Computed values

Si-N bond breaking in silicon nitride (modeled by the cluster Si(NH2)3-NHSiH3) by H2O with assistance from 1,2-ethanediamine in aqueous solution, 3 further explicit waters, etchant at 1 mol/L, associative path; LC-ωPBE-D3(BJ)/SMD//B3LYP-D4 (remark: this method missed its lab check); G(reactant complex) − G(separated reactants) at 25 °C 14.9 kJ mol⁻¹; ΔG‡(TS1) vs. separated reactants (Si–O formation, 25 °C) 65.5 kJ mol⁻¹; relative Gibbs energy of intermediate 1 (adduct, 25 °C, separated reactants = 0) 58.9 kJ mol⁻¹; Gibbs free energy of the second transition state (H transfer) relative to the separated reactants at 25 °C 57.8 kJ mol⁻¹; relative Gibbs energy of the adduct INT2 (25 °C, separated reactants as zero) 57.1 kJ mol⁻¹; ΔG‡ for H transfer via TS3 measured from the separated reactants at 25 °C 52.4 kJ mol⁻¹
Si–N bond cleavage by aqueous H2F3⁻ in the silicon nitride cluster model Si(OH)3-NHSiH3, 3 further explicit waters, etchant at 1 mol/L, associative path; LC-ωPBE-D3(BJ)/SMD//B3LYP-D4 (remark: this method missed its lab check); G(reactant complex) − G(separated reactants) at 25 °C 11.5 kJ mol⁻¹; ΔG‡(TS1) vs. separated reactants (Si–F formation, 25 °C) 58.0 kJ mol⁻¹; free energy of the adduct intermediate relative to the isolated reactants at 25 °C -3.4 kJ mol⁻¹; G_rel(TS2) at 25 °C (Si–N bond rupture, isolated reactants = 0) 6.6 kJ mol⁻¹; free energy of the product complex with respect to the isolated reactants at 25 °C -38.4 kJ mol⁻¹
aqueous cleavage of the Si-Si bond of SiH3-SiH3 (a cluster model of silicon) by acid hydrolysis with H3O⁺, 3 further explicit waters, etchant at 1 mol/L, direct path with no adduct; LC-ωPBE-D3(BJ)/SMD//B3LYP-D4 (remark: this method missed its lab check; probably too high, as the hydronium must stay beside the bond); G(reactant complex) − G(separated reactants) at 25 °C 31.1 kJ mol⁻¹; Gibbs free energy of the transition state (Si–O formation, Si–Si cleavage and 2 H transfers) relative to the separated reactants at 25 °C 180.9 kJ mol⁻¹; free energy of the product complex with respect to the isolated reactants at 25 °C -20.4 kJ mol⁻¹
H3PO4-assisted aqueous reaction of H2O with the ring cluster Si(OH)2NH(SiH2NH) (a model of silicon nitride) that breaks the Si–N bond of Si(OH)2-NH, 3 further explicit waters, etchant at 1 mol/L, associative path; r2SCAN-D4/SMD//B3LYP-D4 (remark: this method missed its lab check); G(reactant complex) − G(separated reactants) at 25 °C -4.9 kJ mol⁻¹; ΔG‡(TS1) vs. separated reactants (Si–O formation, 25 °C) 10.1 kJ mol⁻¹; relative Gibbs energy of intermediate 1 (adduct, 25 °C, separated reactants = 0) -35.7 kJ mol⁻¹; relative Gibbs energy of the adduct INT2 (25 °C, separated reactants as zero) -28.9 kJ mol⁻¹; ΔG_TS2 (Si-N breaking + 2 H transfers, T = 25 °C, relative to the free reactants) -32.8 kJ mol⁻¹; free energy of the product complex with respect to the isolated reactants at 25 °C -113.1 kJ mol⁻¹
oxidation by aqueous peracetic acid (PAA) of the Si-H bond in silicon modeled as a Si(SiH3)(OH)2-H cluster, 3 further explicit waters, etchant at 1 mol/L, multistep oxidation; ωB97M-V/C-PCM//B3LYP-D4 (remark: this method missed its lab check); G(reactant complex) − G(separated reactants) at 25 °C 17.5 kJ mol⁻¹; free energy of activation from the separated reactants to the first transition state at 25 °C (Si–O bond formation with 3 hydrogen transfers) 80.5 kJ mol⁻¹; relative Gibbs energy of intermediate 1 (adduct, 25 °C, separated reactants = 0) 60.9 kJ mol⁻¹; relative Gibbs energy of the adduct INT2 (25 °C, separated reactants as zero) 39.3 kJ mol⁻¹; Gibbs energy of the third transition state relative to the separated reactants (H-O forms, Si-H breaks, O-O breaks and 3 H transfers, 25 °C) 108.8 kJ/mol; free energy of the product complex with respect to the isolated reactants at 25 °C -438.9 kJ mol⁻¹
Si(OSiH3)(SiH3)2-SiH3 + HF2⁻ reaction in water (Si-Si cleavage, cluster model of Si under native SiO_x), 3 further explicit waters, etchant at 1 mol/L, direct path with no adduct; ωB97M-V/C-PCM//B3LYP-D4 (remark: this method missed its lab check); G(reactant complex) − G(separated reactants) at 25 °C 40.7 kJ mol⁻¹; G_TS1 − ΣG(isolated reactants) at 25 °C (forming Si–F and breaking Si–Si with H transfer) 100.7 kJ mol⁻¹; G_rel of the intermediate after bond scission and attachment of a new group to the center (25 °C, reference: separated reactants) 78.5 kJ mol⁻¹; free energy of the product complex with respect to the isolated reactants at 25 °C -86.3 kJ mol⁻¹
acid hydrolysis of the Ge–O bond in the SiGe cluster model GeH2(SiH3)-OH by aqueous H3O⁺, 3 further explicit waters, etchant at 1 mol/L, associative path; ωB97M-V/SMD//B3LYP-D4 (remark: this method missed its lab check); G(reactant complex) − G(separated reactants) at 25 °C 21.9 kJ mol⁻¹; ΔG‡(TS1) vs. separated reactants (Ge–O formation + H transfer, 25 °C) 32.3 kJ mol⁻¹; free energy of the adduct intermediate relative to the isolated reactants at 25 °C 20.7 kJ mol⁻¹; free energy of the product complex with respect to the isolated reactants at 25 °C 21.9 kJ mol⁻¹
NH3-induced Si–O bond scission in Si(OSiH3)2(CH3)–OSiH3 (low-k OSG cluster model) in water, 3 further explicit waters, etchant at 1 mol/L, associative path; PBE0-D3(BJ)/SMD//B3LYP-D4 (remark: this method missed its lab check); G(reactant complex) − G(separated reactants) at 25 °C 34.0 kJ mol⁻¹; ΔG‡(TS1) vs. separated reactants (Si–N formation, 25 °C) 72.8 kJ mol⁻¹; free energy of the adduct intermediate relative to the isolated reactants at 25 °C 68.2 kJ mol⁻¹; G_rel(TS2) at 25 °C (Si–O bond rupture, isolated reactants = 0) 131.8 kJ mol⁻¹; free energy of the product complex with respect to the isolated reactants at 25 °C 72.8 kJ mol⁻¹
Si(OSiH3)3-NHSiH3 + OH⁻ reaction in water (Si–N cleavage, silicon oxynitride cluster model), 3 further explicit waters, etchant at 1 mol/L, associative path; ωB97M-V/C-PCM//B3LYP-D4 (remark: this method missed its lab check); G(reactant complex) − G(separated reactants) at 25 °C 35.5 kJ mol⁻¹; ΔG‡(TS1) vs. separated reactants (Si–O formation, 25 °C) 38.8 kJ mol⁻¹; relative Gibbs energy of intermediate 1 (adduct, 25 °C, separated reactants = 0) -5.4 kJ mol⁻¹; Gibbs free energy of the second transition state (H transfer) relative to the separated reactants at 25 °C 32.4 kJ mol⁻¹; relative Gibbs energy of the adduct INT2 (25 °C, separated reactants as zero) 20.3 kJ mol⁻¹; free energy of the product complex with respect to the isolated reactants at 25 °C -32.7 kJ mol⁻¹
the aqueous cleavage of the Si-H bond of Si(OH)-H on an edge of a ten-atom cage cut from silicon and capped with H, as on a (100) face (a cluster model of silicon) by water, 3 further explicit waters, in pure water, associative path; r2SCAN-D4/SMD//B3LYP-D4 (remark: this method missed its lab check); G(reactant complex) − G(separated reactants) at 25 °C 6.6 kJ mol⁻¹; free energy of the adduct intermediate relative to the isolated reactants at 25 °C 74.6 kJ mol⁻¹; free-energy change at 25 °C on going from the separated reactants to the second transition state (in which Si–H breaks and 2 H transfers occur) 84.6 kJ mol⁻¹; free energy of the product complex with respect to the isolated reactants at 25 °C -67.2 kJ mol⁻¹
aqueous cleavage of the Si-H bond of SiH(SiH3)2-H (a cluster model of silicon) by water (helped by F⁻), 3 further explicit waters, etchant at 1 mol/L, associative path; ωB97M-V/SMD//B3LYP-D4 (remark: this method missed its lab check); G(reactant complex) − G(separated reactants) at 25 °C 27.7 kJ mol⁻¹; free energy of activation from the separated reactants to the first transition state at 25 °C (Si–O bond formation with 2 hydrogen transfers) 99.6 kJ mol⁻¹; free energy of the adduct intermediate relative to the isolated reactants at 25 °C 98.2 kJ mol⁻¹; free-energy change at 25 °C on going from the separated reactants to the second transition state (in which Si–H breaks and 2 H transfers occur) 115.6 kJ mol⁻¹; free energy of the product complex with respect to the isolated reactants at 25 °C -23.1 kJ mol⁻¹
aqueous cleavage of the Si-O bond of Si(OH)3-OAs(OH)2 (a cluster model of arsenic-doped oxide) by F⁻, 3 further explicit waters, etchant at 1 mol/L, associative path; LC-ωPBE-D3(BJ)/SMD//B3LYP-D4 (remark: this method missed its lab check); G(reactant complex) − G(separated reactants) at 25 °C 13.1 kJ mol⁻¹; ΔG‡(TS1) vs. separated reactants (Si–F formation, 25 °C) 49.2 kJ mol⁻¹; free energy of the adduct intermediate relative to the isolated reactants at 25 °C 30.7 kJ mol⁻¹; G_rel(TS2) at 25 °C (Si–O bond rupture, isolated reactants = 0) 49.4 kJ mol⁻¹; free energy of the product complex with respect to the isolated reactants at 25 °C 35.1 kJ mol⁻¹
In–N bond oxidation in InCl2(H2O)-NH2 (InN cluster model) by aqueous H2O2, 3 further explicit waters, etchant at 1 mol/L, multistep oxidation; r2SCAN-D4/SMD//B3LYP-D4 (remark: this method missed its lab check; includes the metal's uptake of water; the metal may hold too few waters); G(reactant complex) − G(separated reactants) at 25 °C -4.3 kJ mol⁻¹; ΔG of the intermediate vs. separated reactants (bond intact, new ligand other than H2O on the metal, 25 °C) -21.0 kJ mol⁻¹; Gibbs energy of the second transition state relative to the separated reactants (In-O forms, N-O forms, In-N breaks and O-O breaks, 25 °C) 80.0 kJ/mol; free energy of the product complex with respect to the isolated reactants at 25 °C -94.5 kJ mol⁻¹
aqueous silicon–hydrogen bond oxidation in the Si(GeH3)(OH)2–H cluster model of SiGe with HO2⁻ as the oxidizing agent, 3 further explicit waters, etchant at 1 mol/L, multistep oxidation; ωB97M-V/C-PCM//B3LYP-D4 (remark: this method missed its lab check); G(reactant complex) − G(separated reactants) at 25 °C -21.2 kJ mol⁻¹; ΔG‡(TS1) vs. separated reactants (Si–O formation, 25 °C) 10.6 kJ mol⁻¹; free energy of the adduct intermediate relative to the isolated reactants at 25 °C -10.8 kJ mol⁻¹; Gibbs energy at 25 °C of the 2nd TS (forming bond H–O, breaking bonds Si–H and O–O) minus that of the separated reactants 37.9 kJ mol⁻¹; free energy of the product complex with respect to the isolated reactants at 25 °C -468.0 kJ mol⁻¹
the aqueous oxidation of the Ge-Si bond of Ge(SiH3)(OH)2-SiH3 (a cluster model of SiGe) by HO2⁻, 1 further explicit water, etchant at 1 mol/L, multistep oxidation; ωB97M-V/SMD//B3LYP-D4 (remark: this method missed its lab check; with so few waters the separated reactants lie too high, so the etchant seems too reactive); G(reactant complex) − G(separated reactants) at 25 °C 6.5 kJ mol⁻¹; ΔG‡(TS1) vs. separated reactants (Si–O formation, 25 °C) 13.4 kJ mol⁻¹; Gibbs free energy of the first intermediate (bond intact) relative to the separated reactants at 25 °C -20.9 kJ mol⁻¹; G(INT2) − G(separated reactants) at 25 °C (bond cleaved, no new bond in its place) -31.5 kJ mol⁻¹; Gibbs energy of the third transition state relative to the separated reactants (Ge-O forms and O-O breaks, 25 °C) 6.7 kJ/mol; free energy of the product complex with respect to the isolated reactants at 25 °C -462.1 kJ mol⁻¹
Si-Si bond cleavage by aqueous HF2⁻ at SiH2-SiH2 in the SiH2(SiH2)3 ring cluster model of amorphous silicon, 3 further explicit waters, etchant at 1 mol/L, associative path; ωB97M-V/SMD//B3LYP-D4 (remark: this method missed its lab check); G(reactant complex) − G(separated reactants) at 25 °C 21.4 kJ mol⁻¹; ΔG‡(TS1) vs. separated reactants (Si–F formation, 25 °C) 55.3 kJ mol⁻¹; relative Gibbs energy of intermediate 1 (adduct, 25 °C, separated reactants = 0) 46.1 kJ mol⁻¹; free energy of the second transition state (Si–Si bond breaking) with respect to the isolated reactants at 25 °C 55.3 kJ mol⁻¹; Gibbs free energy change at 25 °C from the separated reactants to the second intermediate, with the bond broken and a new group bonded to the central atom 37.8 kJ mol⁻¹; free energy of the product complex with respect to the isolated reactants at 25 °C -118.5 kJ mol⁻¹
hydrolysis of the Si-H bond of SiH(GeH3)F-H (SiGe cluster model) in water, 3 further explicit waters, in pure water, associative path; DLPNO-CCSD(T)/CBS//B3LYP-D4 plus ωB97M-V/SMD solvation (remark: this method missed its lab check); G(reactant complex) − G(separated reactants) at 25 °C 24.3 kJ mol⁻¹; free energy of activation from the separated reactants to the first transition state at 25 °C (Si–O bond formation with 2 hydrogen transfers) 82.3 kJ mol⁻¹; free energy of the adduct intermediate relative to the isolated reactants at 25 °C 80.5 kJ mol⁻¹; free energy of the Si–H cleavage/H-transfer transition state TS2 at 25 °C relative to the reactants at infinite separation 86.8 kJ mol⁻¹; free energy of the product complex with respect to the isolated reactants at 25 °C -61.1 kJ mol⁻¹
acid hydrolysis of the Al–Sb bond in the AlSb cluster model Al(OH)2(H2O)-SbH2 by aqueous H3O⁺, 3 further explicit waters, etchant at 1 mol/L, hydrolysis; r2SCAN-D4/SMD//B3LYP-D4 (remark: this method missed its lab check; includes the metal's uptake of water; the metal may hold too few waters); G(reactant complex) − G(separated reactants) at 25 °C -17.8 kJ mol⁻¹; Gibbs energy of the first transition state relative to the separated reactants (Al-Sb breaks, 25 °C) 19.4 kJ/mol; Gibbs energy of the intermediate relative to the separated reactants (with the bond broken and no new group other than water on the metal, 25 °C) -5.2 kJ/mol; free energy of the product complex with respect to the isolated reactants at 25 °C -82.7 kJ mol⁻¹
hydrolytic cleavage of the silicon–oxygen bond of the SiO2 model compound SiF3-OSi(OH)3 facilitated by aqueous H3PO4, 3 further explicit waters, etchant at 1 mol/L, associative path; LC-ωPBE-D3(BJ)/SMD//B3LYP-D4 (remark: this method missed its lab check); G(reactant complex) − G(separated reactants) at 25 °C 13.2 kJ mol⁻¹; relative Gibbs energy of intermediate 1 (adduct, 25 °C, separated reactants = 0) 9.9 kJ mol⁻¹; free energy of the second transition state (formation of the Si–O bond) relative to the isolated reactants at 25 °C 36.8 kJ mol⁻¹; relative Gibbs energy of the adduct INT2 (25 °C, separated reactants as zero) 17.2 kJ mol⁻¹; relative free energy ΔG of the adduct INT3 at 25 °C with the separated reactants as reference 28.6 kJ mol⁻¹; Gibbs free energy of the fourth transition state (Si-O bond cleavage) relative to the separated reactants at 25 °C 40.7 kJ mol⁻¹
aqueous cleavage of the Ga-O bond of Ga(OH)2(H2O)-OZn(OH)(H2O)2 (a cluster model of an oxide of In, Ga, Zn or Sn, such as IGZO or ITO) by H2O2 (keeping its O-O bond), 3 further explicit waters, etchant at 1 mol/L, a path on which the metal first binds the new group; ωB97M-V/C-PCM//B3LYP-D4 (remark: this method missed its lab check; includes the metal's uptake of water; the metal may hold too few waters; forms with a further bridge, which can be much lower, were left out); G(reactant complex) − G(separated reactants) at 25 °C -5.3 kJ mol⁻¹; ΔG‡(TS1) vs. separated reactants (Ga–O formation + H transfer, 25 °C) 31.3 kJ mol⁻¹; ΔG of the intermediate vs. separated reactants (bond intact, new ligand other than H2O on the metal, 25 °C) -0.5 kJ mol⁻¹; G_rel(TS2) at 25 °C (Ga–O bond rupture, isolated reactants = 0) 41.6 kJ mol⁻¹; free energy of the product complex with respect to the isolated reactants at 25 °C 5.6 kJ mol⁻¹
reaction in which H2O2 oxidizes the Si-Si bond of the silicon model cluster SiH2(SiH3)-SiH3 in water, 3 further explicit waters, etchant at 1 mol/L, multistep oxidation; LC-ωPBE-D3(BJ)/SMD//B3LYP-D4 (remark: this method missed its lab check); G(reactant complex) − G(separated reactants) at 25 °C 30.4 kJ mol⁻¹; free energy of activation from the separated reactants to the first transition state at 25 °C (Si–O bond formation with 2 hydrogen transfers) 112.9 kJ mol⁻¹; G(intermediate) − G(separated reactants) with the bond still intact at 25 °C 114.9 kJ mol⁻¹; Gibbs free energy of TS2 (Si–O formation, Si–Si and O–O cleavage, H transfer) relative to the separated reactants at 25 °C 153.9 kJ mol⁻¹; free energy of the product complex with respect to the isolated reactants at 25 °C -452.4 kJ mol⁻¹
aqueous cleavage of the Si-O bond of Si(OSi(OH)3)(OH)2-OSi(OH)3 (a cluster model of SiO2) by HF, 3 further explicit waters, etchant at 1 mol/L, associative path; ωB97M-V/SMD//B3LYP-D4 (remark: this method missed its lab check); G(reactant complex) − G(separated reactants) at 25 °C 8.1 kJ mol⁻¹; ΔG‡(TS1) vs. separated reactants (Si–F formation, 25 °C) 49.5 kJ mol⁻¹; relative Gibbs energy of intermediate 1 (adduct, 25 °C, separated reactants = 0) 33.5 kJ mol⁻¹; Gibbs free energy of the second transition state (H transfer) relative to the separated reactants at 25 °C 34.4 kJ mol⁻¹; relative Gibbs energy of the adduct INT2 (25 °C, separated reactants as zero) 30.9 kJ mol⁻¹; relative Gibbs energy of TS3 (Si-O scission, 25 °C, separated reactants = 0) 31.2 kJ mol⁻¹
the aqueous cleavage of the Si-O bond of Si(OSiH3)(OH)2-OSiH3 (a cluster model of SiO2) by OH⁻, 3 further explicit waters, etchant at 1 mol/L, associative path; DLPNO-CCSD(T)/CBS//B3LYP-D4 plus ωB97M-V/SMD solvation (remark: this method missed its lab check); G(reactant complex) − G(separated reactants) at 25 °C -12.3 kJ mol⁻¹; ΔG‡(TS1) vs. separated reactants (Si–O formation + H transfer, 25 °C) 46.1 kJ mol⁻¹; free energy of the adduct intermediate relative to the isolated reactants at 25 °C 2.6 kJ mol⁻¹; G_rel(TS2) at 25 °C (Si–O bond rupture, isolated reactants = 0) 29.8 kJ mol⁻¹; free energy of the product complex with respect to the isolated reactants at 25 °C -12.5 kJ mol⁻¹
the aqueous cleavage of the As-O bond of As(OH)2-OAs(OH)2 (a cluster model of the native oxide of a III-V compound of As) by HCl, 3 further explicit waters, etchant at 1 mol/L, its parts already together, direct path with no adduct; PBE0-D3(BJ)/SMD//B3LYP-D4 (remark: this method missed its lab check); G(reactant complex) − G(separated reactants) at 25 °C 7.7 kJ mol⁻¹; Gibbs free energy of the transition state (As–Cl formation, As–O cleavage and H transfer) relative to the separated reactants at 25 °C 44.9 kJ mol⁻¹; free energy of the product complex with respect to the isolated reactants at 25 °C 5.3 kJ mol⁻¹